Computed values

hexagonal Lu1 Sn6 W6 (No. 191) by GGA-PBEsol -> crystallographic density Dx 13.26 g/cm³, average nearest-neighbor distance ⟨dNN⟩ 2.847 Å, cell parameter a 5.548 Å, cell length c 9.348 Å, average distance from the W site to its 10 nearest neighbors 2.826 Å
hexagonal Ga2 N1 P1 (No. 187) by r²SCAN+D3(BJ) -> crystallographic density Dx 4.369 g/cm³, average nearest-neighbor distance ⟨dNN⟩ 2.088 Å, cell parameter a 3.616 Å, average distance from the Ga site to its 3 nearest neighbors 2.088 Å
orthorhombic Al4 Cu1 Ir1 (No. 65) by GGA-PBEsol -> crystallographic density Dx 6.083 g/cm³, average nearest-neighbor distance ⟨dNN⟩ 2.529 Å, cell parameter a 5.433 Å, cell parameter along the b axis 8.518 Å, cell length c 4.290 Å, average distance from the Ir site to its 10 nearest neighbors 2.571 Å
cubic calcium ruthenium trioxide (No. 221) by GGA-PBEsol -> crystallographic density Dx 5.433 g/cm³, average nearest-neighbor distance ⟨dNN⟩ 2.093 Å, cell parameter a 3.867 Å, average distance from the Ca site to its 12 nearest neighbors 2.734 Å
tetragonal Mo1 S6 W1 (No. 123) by GGA-PBEsol -> crystallographic density Dx 3.937 g/cm³, average nearest-neighbor distance ⟨dNN⟩ 2.315 Å, cell parameter a 4.634 Å, cell length c 9.274 Å, average distance from the S site to its 2 nearest neighbors 2.317 Å
rhombohedral Ge3 Sn1 (No. 160) by LDA -> crystallographic density Dx 5.588 g/cm³, average nearest-neighbor distance ⟨dNN⟩ 2.486 Å, cell parameter a 4.133 Å, cell length c 20.28 Å, average distance from the Sn site to its 4 nearest neighbors 2.581 Å
tetragonal Ba2 O6 Sn1 Zr1 (No. 123) by GGA-PBEsol -> crystallographic density Dx 6.746 g/cm³, cell parameter a 5.854 Å, cell length c 4.170 Å
Cu2OSe (P-6m2) by GGA-PBEsol -> crystallographic density Dx 6.032 g/cm³, average nearest-neighbor distance ⟨dNN⟩ 2.017 Å, cell parameter a 3.756 Å, cell length c 15.02 Å, d_avg (O site to first-shell neighbours) 2.111 Å
rhombohedral N5 Nb4 Ta1 (No. 166) by LDA -> crystallographic density Dx 9.989 g/cm³, average nearest-neighbor distance ⟨dNN⟩ 2.172 Å, cell parameter a 3.083 Å, cell length c 37.72 Å, average distance from the Ta site to its 6 nearest neighbors 2.160 Å
cuprite cuprous oxide, +1.5% (001) biaxial strain by GGA-PBEsol -> crystallographic density Dx 6.252 g/cm³, average nearest-neighbor distance ⟨dNN⟩ 1.835 Å, shortest Cu nearest-neighbour distance 1.835 Å, maximum distance from Cu to its first-shell neighbors 1.835 Å, strain perpendicular to the (001) plane -2.667 %; vs measured: unstrained Cu2O (Pn-3m): density 6 g/cm³ (293 to 298 K)
Zr3C2 (P63/mmc) by GGA-PBE -> crystallographic density Dx 6.214 g/cm³, average nearest-neighbor distance ⟨dNN⟩ 2.275 Å, cell parameter a 3.327 Å, cell length c 16.60 Å, d_avg (Zr site to first-shell neighbours) 2.316 Å
tetragonal Cd1 Ge1 Mg1 (No. 119) by GGA-PBEsol -> crystallographic density Dx 5.231 g/cm³, average nearest-neighbor distance ⟨dNN⟩ 2.789 Å, cell parameter a 4.689 Å, cell length c 6.046 Å, average distance from the Ge site to its 6 nearest neighbors 2.867 Å
rhombohedral Co3 Fe1 Te8 (No. 148) by GGA-PBE -> crystallographic density Dx 8.337 g/cm³, average nearest-neighbor distance ⟨dNN⟩ 2.584 Å, cell parameter a 8.897 Å, cell length c 10.92 Å, average distance from the Te site to its 4 nearest neighbors 2.677 Å
half-Heusler ScPdSb by GGA-PBEsol -> crystallographic density Dx 7.278 g/cm³, average nearest-neighbor distance ⟨dNN⟩ 2.725 Å, cell parameter a 6.293 Å, average distance from the Pd site to its 8 nearest neighbors 2.725 Å
KScHf2Se6 (Amm2) by GGA-PBEsol -> crystallographic density Dx 5.480 g/cm³, average nearest-neighbor distance ⟨dNN⟩ 2.668 Å, cell parameter a 10.20 Å, cell parameter along the b axis 7.267 Å, cell length c 7.479 Å, average distance from the Sc site to its 5 nearest neighbors 2.739 Å
rhombohedral N2 Ti1 W1 (No. 166) by GGA-PBE -> crystallographic density Dx 10.90 g/cm³, average nearest-neighbor distance ⟨dNN⟩ 2.131 Å, cell parameter a 3.007 Å, cell length c 15.15 Å, average distance from the W site to its 6 nearest neighbors 2.179 Å
AlIn2GaO6 (R3) by GGA-PBEsol -> crystallographic density Dx 6.439 g/cm³, average nearest-neighbor distance ⟨dNN⟩ 1.977 Å, cell parameter a 5.236 Å, cell length c 13.76 Å, average distance from the Al site to its 6 nearest neighbors 1.949 Å
triclinic Al2 As4 Ga3 In1 P2 (No. 1), P1 atomic arrangement with 36% mixed pairs by GGA-PBEsol -> crystallographic density Dx 4.514 g/cm³, average nearest-neighbor distance ⟨dNN⟩ 2.410 Å, cell parameter a 6.928 Å, cell parameter along the b axis 8.014 Å, cell length c 10.59 Å
orthorhombic Li1 Mg1 P1 (No. 62) by GGA-PBEsol -> crystallographic density Dx 1.927 g/cm³, average nearest-neighbor distance ⟨dNN⟩ 2.558 Å, cell parameter a 8.482 Å, cell parameter along the b axis 4.219 Å, cell length c 5.991 Å, average distance from the P site to its 8 nearest neighbors 2.594 Å
YAu2P2 (I4/mmm) by GGA-PBE -> crystallographic density Dx 9.570 g/cm³, average nearest-neighbor distance ⟨dNN⟩ 2.622 Å, cell parameter a 3.962 Å, cell length c 12.04 Å, average distance from the Au site to its 4 nearest neighbors 2.707 Å
L12 Pt3Pb by GGA-PBEsol -> crystallographic density Dx 19.55 g/cm³, average nearest-neighbor distance ⟨dNN⟩ 2.876 Å, cell parameter a 4.068 Å, average distance from the Pb site to its 12 nearest neighbors 2.876 Å; vs measured: a = 4.05 Å (AuCu3 I type (L1_2))
rhombohedral Al1 N3 Sc2 (No. 146) by GGA-PBEsol -> crystallographic density Dx 3.605 g/cm³, average nearest-neighbor distance ⟨dNN⟩ 2.007 Å, cell parameter a 6.146 Å, average distance from the Sc site to its 4 nearest neighbors 2.109 Å
rhombohedral Bi1 Cu1 H4 (No. 166) by r²SCAN -> crystallographic density Dx 7.415 g/cm³, average nearest-neighbor distance ⟨dNN⟩ 1.857 Å, cell parameter a 3.196 Å, cell length c 21.00 Å, d_avg (H site to first-shell neighbours) 2.256 Å
orthorhombic V1 W3 Zr2 (No. 65) by GGA-PBEsol -> crystallographic density Dx 13.00 g/cm³, average nearest-neighbor distance ⟨dNN⟩ 2.683 Å, cell parameter a 3.166 Å, cell parameter along the b axis 4.629 Å, cell length c 13.68 Å, average distance from the Zr site to its 8 nearest neighbors 2.845 Å